With rev-vdW-DF2, we obtain for CHCHCCH on Ir(100) a minimum bond length from adsorbed-species carbon to surface iridium of 2.01 Å, a C–H bond length in the adsorbate of 1.10 Å and a longest C-C bond length in the adsorbate of 1.49 Å.